clean (110) facet of RuAl, ordered monolayer of the thiol C11H24OS (R-SH → RS* + ½ H2, R = 11-hydroxyundecyl), packing density 3.99 molecules/nm², 1 per supercell by r²SCAN+rVV10 on rev-vdW-DF2 geometries (remark: this kind of calculation missed its lab check; r2SCAN+rVV10's magnetism here may be an artefact; such changes were mostly too negative) => change in work function on coating -1.20 eV
bare Re(0001), ordered monolayer of the carboxylic acid C9H18O2 (R-COOH → RCOO* + ½ H2, R = octyl), 5.08 molecules per nm², 1 per cell by r²SCAN+rVV10 on rev-vdW-DF2 geometries (remark: this kind of calculation missed its lab check; such changes were mostly too negative) => change in work function on coating -1.92 eV
clean (10-10) facet of GaN, ordered monolayer of the thiol C11H25NS (R-SH → RS* + H*, R = 11-aminoundecyl, H* on a surface anion), packing density 3.04 molecules/nm², 1 per supercell by r²SCAN+rVV10 on rev-vdW-DF2 geometries (remark: this kind of calculation missed its lab check; such changes were mostly too negative) => change in work function on coating (the step in the vacuum level, with no band bending) -0.93 eV
clean Cu(110) single-crystal surface, ordered monolayer of the phosphonic acid C18H39O3P (R-PO(OH)2 → RPO3H* + ½ H2, R = octadecyl), packing density 3.72 molecules/nm², 1 per supercell by BEEF-vdW on rev-vdW-DF2 geometries (remark: this kind of calculation missed its lab check; such changes were mostly too negative; a thicker slab binds a little more weakly) => change in work function on coating -0.53 eV
clean (10-10) facet of AlN, ordered monolayer of the carboxylic acid C12H24O2 (R-COOH → RCOO* + H*, R = undecyl, H* on a surface anion), packing density 2.59 molecules/nm², 2 per supercell by optB88-vdW on rev-vdW-DF2 geometries (remark: this kind of calculation missed its lab check; such changes were mostly too negative) => change in work function on coating (the step in the vacuum level, with no band bending) -1.45 eV
bare anatase TiO2(101), ordered monolayer of the carboxylic acid C12H24O3 (R-COOH → RCOO* + H*, R = 11-hydroxyundecyl, H* on a surface anion), 2.58 molecules per nm², 1 per cell by optB88-vdW on rev-vdW-DF2 geometries (remark: this kind of calculation missed its lab check; such changes were mostly too negative) => change in work function on coating (the step in the vacuum level, with no band bending) -1.26 eV
hydroxylated α-Al$_{2}$O$_{3}$(0001) (15.3 bridging OH/nm²), ordered monolayer of the silanetriol C11H24O3Si (O-H* + R-Si(OH)3 → O-Si(OH)2R* + H2O, R = undec-10-enyl), packing density 3.41 molecules/nm², 2 per supercell by r²SCAN+rVV10 on rev-vdW-DF2 geometries (remark: this kind of calculation missed its lab check; such changes were mostly too negative; the silanes aren't cross-linked) => change in work function on coating (the step in the vacuum level, with no band bending) 1.92 eV
clean Pt(111) single-crystal surface, ordered monolayer of the carboxylic acid C13H10O2 (R-COOH → RCOO* + ½ H2, R = biphenyl-4-yl), packing density 3.75 molecules/nm², 1 per supercell by optB88-vdW on rev-vdW-DF2 geometries (remark: this kind of calculation missed its lab check; such changes were mostly too negative; noisy by about 0.05 eV) => change in work function on coating -1.94 eV
bare wurtzite ZnO(10-10), ordered monolayer of the thiol C6H6S (R-SH → RS* + H*, R = phenyl, H* on a surface anion), packing density 2.98 molecules/nm², 1 per supercell by r²SCAN+rVV10 on rev-vdW-DF2 geometries (remark: this kind of calculation missed its lab check; such changes were mostly too negative) => change in work function on coating (the step in the vacuum level, with no band bending) -0.60 eV
clean Ni(111) single-crystal surface, ordered monolayer of the phosphonic acid C11H25O3P (R-PO(OH)2 → RPO3H* + ½ H2, R = undecyl), packing density 3.85 molecules/nm², 1 per supercell by BEEF-vdW on rev-vdW-DF2 geometries (remark: this kind of calculation missed its lab check; such changes were mostly too negative) => change in work function on coating -0.90 eV
clean Al(111) single-crystal surface, ordered monolayer of the carboxylic acid C19H38O2 (R-COOH → RCOO* + ½ H2, R = octadecyl), packing density 4.15 molecules/nm², 2 per supercell by rev-vdW-DF2 (remark: this kind of calculation missed its lab check; such changes were mostly too negative; a thicker slab binds a little more weakly) => change in work function on coating -1.58 eV
bare tetragonal SrTiO3(001), SrO-ended, ordered monolayer of the thiol C8H18S (R-SH → RS* + H*, R = octyl, H* on a surface anion), packing density 3.3 molecules/nm², 1 per supercell by optB88-vdW on rev-vdW-DF2 geometries (remark: this kind of calculation missed its lab check; such changes were mostly too negative) => change in work function on coating (the step in the vacuum level, with no band bending) 2.45 eV
4H-SiC(0001), with one OH on each top Si atom, ordered monolayer of the aminosilane C16H34F3NSi (O-H* + R-SiMe2(NMe2) → O-SiMe2R* + HNMe2, R = 12,12,12-trifluorododecyl), packing density 2.44 molecules/nm², 1 per supercell by optB88-vdW on rev-vdW-DF2 geometries (remark: this kind of calculation missed its lab check; on the hexagonally stacked one of this polytype's two terraces; such changes were mostly too negative; the uncoated slab has two close forms, which differ in work function) => change in work function on coating (the step in the vacuum level, with no band bending) 0.49 eV
clean Ta(110) single-crystal surface, ordered monolayer of the sulfonic acid C10H5F17O3S (R-SO3H → RSO3* + ½ H2, R = 1H,1H,2H,2H-perfluorodecyl), packing density 3.72 molecules/nm², 2 per supercell by rev-vdW-DF2 (remark: this kind of calculation missed its lab check; such changes were mostly too negative) => change in work function on coating -1.23 eV
bare Rh(111), ordered monolayer of the phosphonic acid C4H11O3P (R-PO(OH)2 → RPO3H* + ½ H2, R = butyl), 4.6 molecules per nm², 2 per cell by rev-vdW-DF2 (remark: this kind of calculation missed its lab check; such changes were mostly too negative) => change in work function on coating -1.56 eV
clean (110) facet of RuO$_{2}$, ordered monolayer of the phosphonic acid C8H19O3P (R-PO(OH)2 → RPO3H* + H*, R = octyl, H* on a surface anion), packing density 5.1 molecules/nm², 2 per supercell by rev-vdW-DF2 (remark: this kind of calculation missed its lab check; r2SCAN+rVV10's magnetism here may be an artefact; such changes were mostly too negative; not every molecule is bonded to the surface; protons moved, so the layer isn't quite the equation's product; without spin, though the layer may be magnetic) => change in work function on coating -0.71 eV
bare monoclinic ZrO2(-111), ordered monolayer of the sulfonic acid C6H6O3S (R-SO3H → RSO3* + H*, R = phenyl, H* on a surface anion), 4.51 molecules per nm², 2 per cell by rev-vdW-DF2 (remark: this kind of calculation missed its lab check; such changes were mostly too negative) => change in work function on coating (the step in the vacuum level, with no band bending) -1.38 eV
rutile SnO$_{2}$, clean (110) surface, ordered monolayer of the carboxylic acid C5H10O2 (R-COOH → RCOO* + H*, R = butyl, H* on a surface anion), packing density 3.11 molecules/nm², 2 per supercell by optB88-vdW on rev-vdW-DF2 geometries (remark: this kind of calculation missed its lab check; sensitive to the slab's thickness; such changes were mostly too negative) => change in work function on coating (the step in the vacuum level, with no band bending) -1.77 eV
bare monoclinic HfO2(001), ordered monolayer of the carboxylic acid C8H8O2 (R-COOH → RCOO* + H*, R = benzyl, H* on a surface anion), 3.79 molecules per nm², 2 per cell by r²SCAN+rVV10 on rev-vdW-DF2 geometries (remark: this kind of calculation missed its lab check; such changes were mostly too negative; the surface may rebuild to a lower form; includes a rearrangement of the surface) => change in work function on coating (the step in the vacuum level, with no band bending) -1.66 eV
clean (100) facet of ZrN, ordered monolayer of the amine C6H7N (R-NH2 → RNH2*, R = phenyl), packing density 3.18 molecules/nm², 1 per supercell by optB88-vdW on rev-vdW-DF2 geometries (remark: this kind of calculation missed its lab check; such changes were mostly too negative; noisy by about 0.05 eV) => change in work function on coating -0.48 eV
clean Co(0001) single-crystal surface, ordered monolayer of the sulfonic acid C6H6O3S (R-SO3H → RSO3* + ½ H2, R = phenyl), packing density 4.76 molecules/nm², 2 per supercell by rev-vdW-DF2 (remark: this kind of calculation missed its lab check; such changes were mostly too negative) => change in work function on coating -2.73 eV
bare CoSi2(111), ending in a Si-Co-Si trilayer, ordered monolayer of the amine C10H6F17N (R-NH2 → RNH2*, R = 1H,1H,2H,2H-perfluorodecyl), 3.28 molecules per nm², 2 per cell by r²SCAN+rVV10 on rev-vdW-DF2 geometries (remark: this kind of calculation missed its lab check; such changes were mostly too negative) => change in work function on coating -1.99 eV
bare θ-TaN(0001), ending in Ta, ordered monolayer of the amine C10H6F17N (R-NH2 → RNH2*, R = 1H,1H,2H,2H-perfluorodecyl), packing density 3.84 molecules/nm², 2 per supercell by r²SCAN+rVV10 on rev-vdW-DF2 geometries (remark: this kind of calculation missed its lab check; such changes were mostly too negative) => change in work function on coating -1.19 eV
Ge(111):H (1 H per topmost Ge), ordered monolayer of the alkene C12H7F17 (Ge-H* + R-CH=CH2 → Ge-CH2CH2R*, R = 1H,1H,2H,2H-perfluorodecyl), packing density 3.61 molecules/nm², 2 per supercell by rev-vdW-DF2 (remark: this kind of calculation missed its lab check; such changes were mostly too negative) => change in work function on coating (the step in the vacuum level, with no band bending) 0.98 eV
clean (110) facet of NiAl, ordered monolayer of the carboxylic acid C11H5F17O2 (R-COOH → RCOO* + ½ H2, R = 1H,1H,2H,2H-perfluorodecyl), packing density 3.46 molecules/nm², 2 per supercell by rev-vdW-DF2 (remark: this kind of calculation missed its lab check; such changes were mostly too negative) => change in work function on coating 0.09 eV
bare Au(111), ordered monolayer of the carboxylic acid C7HF5O2 (R-COOH → RCOO* + ½ H2, R = pentafluorophenyl), 3.43 molecules per nm², 2 per cell by optB88-vdW on rev-vdW-DF2 geometries (remark: this kind of calculation missed its lab check; such changes were mostly too negative; noisy by about 0.05 eV; without the herringbone reconstruction) => change in work function on coating 0.89 eV